Simulation summary

Formula; Symmetry; Theory; Theoretical direct–fundamental bandgap difference (TASK) [eV]
garnet-type La3Lu2Ga3O12; -; TASK; 0.00
silver copper titanium sulfide Ag2Cu2TiS4; I-42m, no. 121; TASK; 0.15
GaSI; I41/a, no. 88; TASK; 0.07
cesium strontium phosphide CsSrP; P4/nmm, no. 129; TASK; 0.14
Ca2GaPN4; Pmn21, no. 31; TASK; 0.00
chalcopyrite AgInTe2; -; TASK; 0.00
Mo2SeS3; P21/m; TASK; 0.63
CdZnSb2; P212121; TASK; 0.20
alpha-B2O3; P3121, no. 152; TASK; 0.21
CuInSeS; I212121, no. 24; TASK; 0.00
SrAs2O6; P-31m, no. 162; TASK; 0.28
SnP2Se6; R3, no. 146; TASK; 0.14
Cu2CdSiSe4; Pmn21, no. 31; TASK; 0.00
In3PS3; Pmn21; TASK; 0.00
MgZn2S3; Cmc21; TASK; 0.00
N2S3O; P212121; TASK; 0.00
titanium tin oxide Ti2Sn3O10; P-421m, no. 113; TASK; 0.00
Ag2CdSnSeS3; Pc, no. 7; TASK; 0.00
SiS2; P42/nmc, no. 137; TASK; 0.42
AgIn3P2Te2; P-4m2, no. 115; TASK; 0.00
La3Ga5GeO14; P3, no. 143; TASK; 0.09
Ca4HfN4; P-1; TASK; 0.08
lithium aluminum selenide LiAlSe2; Pna21, no. 33; TASK; 0.09
scandium molybdenum oxide Sc2MoO6; P42/mnm, no. 136; TASK; 0.00